complex of Co_Mo and a nearby H adatom in unsupported monolayer 2H-MoS2
functional: r2SCAN+rVV10
remark: not checked against measurements
formation energy when neutral (from hcp Co, H2 gas and bcc Mo): 3.65 eV